According to r2SCAN, an O atom (bonded to 2 In, 1 Ga and 1 Zn; to 2 In and 1 Ga without the defect; 2.60 Å from the defect) at interstitial H (charge -1; as H on metal; nearest metals Ga at 1.7 Å, Zn at 1.8 Å, Ga at 2.9 Å, Zn at 2.9 Å and Ga at 3.2 Å) in glassy InGaZnO₄ (remark: such values missed their lab check; a learned potential made the glass; usually not the lowest form at this charge) has a quadrupole coupling C_Q of ¹⁷O of 3.25 MHz and a field-gradient asymmetry η of 0.83.

According to HSE06 on r2SCAN geometries, an O atom (bonded to 3 In; 2.90 Å from the defect) at interstitial H (charge -1; as a hydroxyl; nearest metals In at 2.4 Å, In at 2.5 Å, In at 2.6 Å, In at 2.7 Å and In at 2.9 Å) in amorphous In-Ga-Zn oxide (In:Ga:Zn = 10:1:1) (remark: such values missed their lab check; a learned potential made the glass; the structure isn't a minimum in HSE06; it may ionize in a larger cell; metals trap two of the electrons, and in HSE06 such forms are almost never as stable as charge +1; includes a lasting rearrangement of the glass) has a quadrupole coupling C_Q of ¹⁷O of 5.81 MHz.

According to LAK on r2SCAN geometries, an O atom (bonded to 1 In, 1 Ga and 2 Zn; 3.21 Å from the defect) at an O vacancy holding one H (charge -1; as H on metal; the missing O was bonded to 2 In and 2 Ga; nearest metals In at 1.5 Å, Zn at 1.7 Å, In at 2.3 Å, Ga at 2.8 Å and Ga at 3.7 Å) in amorphous InGaZnO_x (In/Ga/Zn molar ratio 4/2/3) (remark: such values missed their lab check; a learned potential made the glass; metals trap two of the electrons, and in HSE06 such forms are almost never as stable as charge +1) has a quadrupole coupling C_Q of ¹⁷O of 3.29 MHz.

At the HSE06 on r2SCAN geometries level, an O atom (bonded to 2 In and 1 Ga; to 1 In, 1 Ga and 1 Zn without the defect; 2.48 Å from the defect) at interstitial H (charge -1; as H on metal; nearest metals Zn at 1.6 Å, In at 2.1 Å, Zn at 2.5 Å, Ga at 2.5 Å and Zn at 3.2 Å) in amorphous InGaZnO_x (In/Ga/Zn molar ratio 2/1/2) (remark: such values missed their lab check; a learned potential made the glass; usually not the lowest form at this charge; includes a lasting rearrangement of the glass) shows a quadrupole coupling C_Q of ¹⁷O of -4.23 MHz.